First-principles data

low-density amorphous InGaZnO₄ (5.24 g/cm³), Ga atom (neighbours O at 1.82, 1.84 and 1.86 Å; nearest metal Zn at 3.13 Å; 1.84 Å from the defect) with the most spin in its sphere at an O vacancy (charge +1; the missing O was bonded to 1 Ga and 2 Zn; nearest metals Ga at 1.8 Å, Zn at 2.0 Å, Zn at 2.2 Å, Zn at 3.0 Å and Ga at 3.6 Å) by LAK on r2SCAN geometries (remark: not checked against measurements; a learned potential made the glass; the isotropic part lacks core polarization; this form is never the stable one in HSE06) -> Fermi contact term of the ⁶⁹Ga nucleus 1348 MHz, smallest-magnitude principal value of the ⁶⁹Ga hyperfine tensor 1287 MHz, ⁶⁹Ga hyperfine coupling A_yy (intermediate-magnitude principal value) 1291 MHz, principal ⁶⁹Ga HFCC (largest in magnitude) 1466 MHz